Calculated properties

crystal & symmetry & system & theory & remark & result \\
\hline
WMoSe4 & P-6m2 & +1.2% biaxial strain in the (0001) plane & PBE+D3(BJ) & without LO-TO splitting & highest zone-center phonon 345 cm-1 \\
rock salt AgCl & - & -0.5% (001) biaxial strain & GFN1-xTB (tight binding) & doubtful & hole mass (harmonic mean over directions) 0.951 m_e \\
trigonal CaMg$_{2}$Sb$_{2}$ & #164 & -0.5% [11$\bar{2}$0] uniaxial strain & PBE & - & theoretical band gap 0.80 eV \\
trigonal InB$_{5}$N$_{5}$Sb & #156 & - & rVV10 & - & density of states within about 0.4 eV of the Fermi level 0.194 states/eV per atom \\
monoclinic Cd$_{5}$S$_{4}$Se & #8 & - & PBEsol & - & lattice constant a 13.81 Å; lattice constant b 4.163 Å; lattice constant c 10.20 Å; density 5.009 g/cm³; mean distance to the nearest neighbour 2.537 Å; β of the conventional cell 119.5 ° \\
monoclinic Cu$_{4}$ClI$_{3}$ & #8 & - & PET-MAD-S 1.6 (machine-learned potential) & - & shear modulus (Hill average) 14.16 GPa; Young's modulus (Hill average) 38.62 GPa; Poisson's ratio (Hill average) 0.364; longitudinal speed of sound in a polycrystal 3.463 km/s; transverse speed of sound in a polycrystal 1.603 km/s; elastic Debye temperature 183.2 K \\
monoclinic Ga$_{4}$PAsSb$_{2}$ & #8 & -3% biaxial (001) strain at constant perpendicular cell length & SCAN & - & theoretical smallest direct gap 0.265 eV \\
tetragonal Pb$_{2}$HfTiO$_{6}$ & #107 & at 5 GPa & r2SCAN & - & volume 12.9 Å³/atom \\
rhombohedral In$_{4}$Ga$_{3}$P$_{2}$As$_{5}$ & #160 & - & PBE & - & formation energy -0.24 eV/atom \\
rhombohedral Ca$_{2}$P & #166 & -0.5% (0001) biaxial strain & PBE+D3(BJ) & - & theoretical band gap 0.00 eV \\
monoclinic ZrTi$_{3}$Si$_{2}$Ge$_{2}$ & #6 & at 8 GPa & LDA & - & density of states within about 0.2 eV of the Fermi level 0.388 states/eV per atom \\
orthorhombic InGaSeTe & #69 & +0.75% [010] uniaxial strain & PBEsol & - & volume 26.9 Å³/atom \\